Computed values

r2SCAN-D4//ωB97X-D3(BJ) gives the gas-phase dissociative electron attachment e⁻ + Ni(CNMe) → Ni + CNMe⁻ (as loosely held pieces) (CNMe: methyl isocyanide) (remark: not checked against measurements; the double hybrid and the other functionals disagree; an electronic state is unsure) a thermodynamic threshold (T = 0 K) of 2.02 eV.